Relaxed structures from a DFT study of an ordered monolayer of the amine C4H11N (R-NH2 → RNH2*, R = butyl) on bare Al(111)

They can include metastable forms, forms that only their symmetry keeps from distorting, and reference structures, such as a clean host or a free molecule. Many lattices were held, and may come from another functional. Learned potentials proposed many of the starting structures, and made any amorphous part.

A slab (12 Al, 4 C, 11 H and 1 N atoms), relaxed in rev-vdW-DF2 with the first 6 atoms held:
28
Lattice="-4.2304 -2.4424 0 0 -4.8848 0 0 0 36" pbc="T T F"
Al -2.82 -3.257 1
Al 0 -3.257 1
Al -1.41 -0.814 1
Al -1.41 -4.071 3.303
Al -2.82 -1.628 3.303
Al 0 -1.628 3.303
Al -2.849 -4.898 5.797
Al -0.005 -4.856 5.798
Al -1.395 -2.454 5.781
Al -2.816 -3.274 8.119
Al -1.401 -0.816 8.119
Al -0.023 -3.241 8.369
N -4.03 -5.869 10.493
H -4.025 -6.9 10.583
H -3.054 -5.548 10.61
H -1.728 -3.149 11.227
H -0.686 -1.718 11.297
C -0.707 -2.81 11.481
H -2.437 -5.442 12.755
C -0.363 -3.13 12.935
H -0.391 -4.228 13.084
H -3.22 -3.937 13.245
C -3.24 -5.033 13.396
H -1.156 -2.713 13.585
C -2.941 -5.363 14.858
H -2.961 -6.453 15.029
H -1.951 -4.993 15.167
H -3.692 -4.912 15.528

A slab (12 Al, 4 C, 11 H and 1 N atoms), relaxed in rev-vdW-DF2 with the first 6 atoms held:
28
Lattice="-4.2304 -2.4424 0 0 -4.8848 0 0 0 36" pbc="T T F"
Al -2.82 -3.257 1
Al 0 -3.257 1
Al -1.41 -0.814 1
Al -1.41 -4.071 3.303
Al -2.82 -1.628 3.303
Al 0 -1.628 3.303
Al -2.847 -4.904 5.783
Al -0.004 -4.864 5.761
Al -1.388 -2.458 5.781
Al -1.419 -5.687 8.103
Al -2.815 -3.243 8.09
Al -0.009 -3.282 8.347
N -4.198 -5.444 10.47
H -3.357 -4.845 10.552
H -0.788 -2.389 10.619
H -3.332 -2.331 11.154
H -0.862 -4.68 11.339
C -4.158 -6.541 11.456
C -3.967 -6.064 12.892
H -3.044 -5.452 12.947
H -0.568 -2.945 13.173
H -3.064 -3.014 13.592
C -3.874 -2.325 13.899
H -0.576 -0.478 13.865
C -3.624 -6.72 15.325
H -2.682 -6.149 15.387
H -0.207 -3.613 15.664
H -3.557 -2.672 16.038

A slab (12 Al, 4 C, 11 H and 1 N atoms), relaxed in rev-vdW-DF2 with the first 6 atoms held:
28
Lattice="-4.2304 -2.4424 0 0 -4.8848 0 0 0 36" pbc="T T F"
Al -2.82 -3.257 1
Al 0 -3.257 1
Al -1.41 -0.814 1
Al -1.41 -4.071 3.303
Al -2.82 -1.628 3.303
Al 0 -1.628 3.303
Al -2.843 -4.895 5.774
Al -0.004 -4.856 5.774
Al -1.385 -2.453 5.773
Al -1.418 -5.682 8.106
Al -2.837 -3.254 8.087
Al -4.203 -5.703 8.352
N -0.229 -3.152 10.484
H -1.181 -3.55 10.564
H -0.31 -2.133 10.64
H -3.403 -2.386 11.138
H -2.561 -5.727 11.351
C -3.546 -6.22 11.459
C -4.051 -6.158 12.898
H -0.815 -4.203 12.95
H -4.213 -5.102 13.193
H -2.913 -2.986 13.565
C -3.104 -1.946 13.892
H -2.123 -1.435 13.866
C -3.65 -6.83 15.319
H -0.383 -4.923 15.373
H -3.823 -5.802 15.678
H -2.956 -2.433 16.021

A slab (28 Al, 8 C, 22 H and 2 N atoms), relaxed in rev-vdW-DF2 with the first 14 atoms held:
60
Lattice="-9.8709 -2.4424 0 0 -4.8848 0 0 0 36" pbc="T T F"
Al -7.051 -5.699 1
Al -4.23 -5.699 1
Al -8.461 -3.257 1
Al -5.641 -3.257 1
Al -2.82 -3.257 1
Al 0 -3.257 1
Al -1.41 -0.814 1
Al -8.461 -6.513 3.303
Al -7.051 -4.071 3.303
Al -4.23 -4.071 3.303
Al -1.41 -4.071 3.303
Al -5.641 -1.628 3.303
Al -2.82 -1.628 3.303
Al 0 -1.628 3.303
Al -8.471 -4.9 5.644
Al -5.643 -4.872 5.633
Al -7.047 -2.462 5.639
Al -4.261 -2.463 5.648
Al -1.429 -2.428 5.635
Al -0.023 -0.022 5.644
Al -2.807 -4.908 5.654
Al -7.071 -5.716 7.96
Al -4.24 -5.709 7.974
Al -8.481 -3.292 8.018
Al -2.85 -3.264 7.981
Al -0.024 -3.273 7.96
Al -5.681 -3.299 8.228
Al -1.408 -0.864 8.235
N -5.695 -3.056 10.346
N -1.377 -0.6 10.355
H -2.203 -4.877 10.49
H -0.54 -4.893 10.49
H -4.85 -2.477 10.482
H -6.514 -2.442 10.492
H -4.912 -4.886 10.981
H -2.2 -2.404 11.016
H -6.672 -4.718 11.156
H -0.437 -2.274 11.179
C -5.712 -4.189 11.297
C -1.383 -1.721 11.319
C -5.519 -3.761 12.748
H -4.554 -3.222 12.839
C -1.557 -1.273 12.766
H -2.512 -0.717 12.86
H -6.304 -3.032 13.026
H -0.758 -0.555 13.031
H -4.776 -5.675 13.422
H -2.312 -3.177 13.456
H -6.512 -5.453 13.652
C -5.538 -4.934 13.726
H -0.576 -2.962 13.69
C -1.548 -2.437 13.757
C -5.289 -4.501 15.17
C -1.802 -1.992 15.196
H -4.306 -4.011 15.272
H -2.791 -1.514 15.294
H -6.055 -3.782 15.505
H -1.046 -1.258 15.522
H -5.31 -5.358 15.862
H -1.769 -2.84 15.897

A slab (28 Al, 8 C, 22 H and 2 N atoms), relaxed in rev-vdW-DF2 with the first 14 atoms held:
60
Lattice="-5.6405 -4.8848 0 1.4101 -7.3272 0 0 0 36" pbc="T T F"
Al -4.23 -10.584 1
Al -2.82 -8.141 1
Al 0 -8.141 1
Al -4.23 -5.699 1
Al -1.41 -5.699 1
Al -2.82 -3.257 1
Al 0 -3.257 1
Al -4.23 -8.956 3.303
Al -1.41 -8.956 3.303
Al -2.82 -6.513 3.303
Al 0 -6.513 3.303
Al -4.23 -4.071 3.303
Al -1.41 -4.071 3.303
Al 0 -1.628 3.303
Al -2.824 -9.764 5.645
Al -1.427 -7.366 5.644
Al -2.836 -4.909 5.637
Al 0.012 -4.882 5.644
Al -1.37 -2.464 5.648
Al -4.225 -7.352 5.694
Al -5.632 -4.907 5.672
Al -1.414 -5.728 7.917
Al -2.812 -3.281 7.923
Al -4.219 -10.595 8.009
Al 0.038 -8.15 7.99
Al -4.227 -5.727 8.085
Al -2.797 -8.178 8.272
Al -0.003 -3.311 8.291
N -2.483 -8.081 10.419
H -1.477 -7.833 10.457
N -0.33 -3.168 10.453
H -0.99 -2.371 10.471
H -3 -7.243 10.73
H -1.868 -4.547 10.734
H -0.246 -5.209 10.923
H 0.529 -2.819 10.901
H -2.067 -10.055 10.96
H -3.766 -9.643 10.982
C -0.876 -4.336 11.177
C -2.77 -9.261 11.267
C -0.982 -4.175 12.691
C -2.697 -9.005 12.769
H -2.515 -5.676 12.922
H -1.643 -3.323 12.937
H -1.67 -8.696 13.049
H -3.351 -8.149 13.032
H -0.868 -6.303 13.019
H 0.01 -3.928 13.115
H -4.128 -10.544 13.277
C -1.511 -5.459 13.334
H -3.864 -3.751 13.334
C -3.114 -10.23 13.585
C -1.575 -5.404 14.859
C -3.084 -9.97 15.09
H -2.226 -4.584 15.202
H -1.97 -6.342 15.279
H -0.575 -5.238 15.292
H -2.074 -9.679 15.424
H -3.768 -9.148 15.363
H -3.383 -10.86 15.665

A slab (28 Al, 8 C, 22 H and 2 N atoms), relaxed in rev-vdW-DF2 with the first 14 atoms held:
60
Lattice="-9.8709 -2.4424 0 0 -4.8848 0 0 0 36" pbc="T T F"
Al -7.051 -5.699 1
Al -4.23 -5.699 1
Al -8.461 -3.257 1
Al -5.641 -3.257 1
Al -2.82 -3.257 1
Al 0 -3.257 1
Al -1.41 -0.814 1
Al -8.461 -6.513 3.303
Al -7.051 -4.071 3.303
Al -4.23 -4.071 3.303
Al -1.41 -4.071 3.303
Al -5.641 -1.628 3.303
Al -2.82 -1.628 3.303
Al 0 -1.628 3.303
Al -5.67 -4.899 5.627
Al -2.831 -4.886 5.627
Al -4.238 -2.455 5.648
Al -1.414 -2.45 5.638
Al -0.002 -0.011 5.639
Al -8.445 -4.901 5.655
Al -7.063 -2.422 5.656
Al -4.262 -5.729 7.983
Al -8.486 -3.275 8.008
Al -5.665 -3.271 7.975
Al -2.839 -3.292 8.024
Al -0.028 -3.289 8.006
Al -1.445 -0.84 7.984
Al -7.058 -5.713 8.326
N -7.215 -5.731 10.431
H -8.138 -5.296 10.595
H -7.318 -1.835 10.701
H -5.967 -4.086 10.798
H -3.379 -2.398 10.769
H -2.216 -5.223 11.017
H -5.254 -5.662 11.204
H -1.077 -1.686 11.156
C -6.18 -5.065 11.268
N -3.13 -2.084 11.719
C -1.954 -1.207 11.653
H -2.907 -2.934 12.249
H -0.537 -3.809 12.37
H -9.345 -2.766 12.531
C -6.598 -4.88 12.721
H -7.563 -4.334 12.763
C -0.321 -4.683 13.014
H -5.322 -3.157 13.017
C -1.539 -0.725 13.038
H -6.777 -5.87 13.185
H -2.393 -5.092 13.514
H -4.596 -4.699 13.486
C -5.537 -4.119 13.518
H -1.318 -1.599 13.681
C -9.787 -6.662 14.413
H -8.924 -5.979 14.387
H -0.747 -3.692 14.909
C -5.945 -3.869 14.969
H -6.876 -3.28 15.024
H -9.519 -2.637 15.049
H -6.119 -4.818 15.503
H -5.165 -3.315 15.514

A slab (16 Al, 4 C, 11 H and 1 N atoms), relaxed in rev-vdW-DF2 with the first 8 atoms held:
32
Lattice="-5.6405 0 0 0 -4.8848 0 0 0 36" pbc="T T F"
Al -2.82 -3.257 1
Al 0 -3.257 1
Al -4.23 -0.814 1
Al -1.41 -0.814 1
Al -4.23 -4.071 3.303
Al -1.41 -4.071 3.303
Al -2.82 -1.628 3.303
Al 0 -1.628 3.303
Al -2.826 -4.879 5.674
Al -5.637 -4.843 5.696
Al -4.258 -2.433 5.689
Al -1.402 -2.435 5.668
Al -2.822 -3.26 7.974
Al -4.23 -0.806 8.012
Al -1.392 -0.809 7.986
Al -0.042 -3.247 8.248
N -5.39 -3.252 10.36
H -4.511 -2.708 10.378
H -5.132 -4.224 10.592
H -1.285 -1.897 10.824
H -2.196 -4.236 10.982
C -0.725 -2.701 11.338
C -1.684 -3.767 11.846
H -0.187 -2.245 12.192
H -3.311 -2.418 12.286
H -1.113 -4.57 12.353
H -4.151 -4.814 12.618
C -2.714 -3.185 12.815
C -3.631 -4.251 13.412
H -2.193 -2.647 13.63
H -3.054 -0.096 14.002
H -4.394 -3.812 14.073

A slab (16 Al, 4 C, 11 H and 1 N atoms), relaxed in rev-vdW-DF2 with the first 8 atoms held:
32
Lattice="2.8203 4.8848 0 -2.8203 4.8848 0 0 0 36" pbc="T T F"
Al 0 1.628 1
Al -1.41 4.071 1
Al 1.41 4.071 1
Al 0 6.513 1
Al 0 3.257 3.303
Al -1.41 5.699 3.303
Al 1.41 5.699 3.303
Al 0 8.141 3.303
Al 0.001 0.011 5.7
Al -1.395 2.438 5.699
Al 1.408 2.443 5.688
Al -0.004 4.883 5.698
Al -0.006 6.503 8.038
Al -1.419 4.064 8.071
Al 1.391 4.069 8.061
Al 0.036 1.621 8.364
N -0.28 1.608 10.478
H -1.161 2.148 10.493
H 2.284 5.517 10.693
H 1.228 2.972 10.988
H -0.622 5.545 11.082
C 0.681 2.142 11.477
C -1.158 5.966 11.956
H 0.133 2.562 12.341
H -1.717 5.127 12.418
H 0.412 7.351 12.487
H 1.354 4.988 12.729
C -0.166 6.537 12.97
C 0.787 5.484 13.534
H -0.721 7.015 13.8
H 0.232 4.699 14.073
H 1.513 5.924 14.236

A slab (16 Al, 4 C, 11 H and 1 N atoms), relaxed in rev-vdW-DF2 with the first 8 atoms held:
32
Lattice="-5.6405 0 0 0 -4.8848 0 0 0 36" pbc="T T F"
Al -2.82 -3.257 1
Al 0 -3.257 1
Al -4.23 -0.814 1
Al -1.41 -0.814 1
Al -4.23 -4.071 3.303
Al -1.41 -4.071 3.303
Al -2.82 -1.628 3.303
Al 0 -1.628 3.303
Al -4.233 -2.441 5.672
Al -1.405 -2.409 5.694
Al -2.807 -0.005 5.668
Al -0.019 -0.002 5.681
Al -2.811 -3.252 7.961
Al -0.003 -3.262 7.997
Al -4.239 -0.831 7.999
Al -1.435 -0.772 8.259
H -0.446 -1.603 10.405
N -1.338 -1.082 10.395
H -2.083 -1.775 10.558
H -3.145 -3.917 10.812
H -0.684 -4.113 11.11
C -1.347 -0.043 11.453
C -2.751 -4.407 11.726
H -3.43 -0.375 11.921
H -4.605 -2.414 12.268
H -0.913 -0.454 12.388
H -2.098 -2.603 12.734
C -2.795 -3.443 12.913
C -4.201 -2.902 13.173
H -4.894 -3.715 13.444
H -2.419 -3.955 13.819
H -4.211 -2.164 13.991
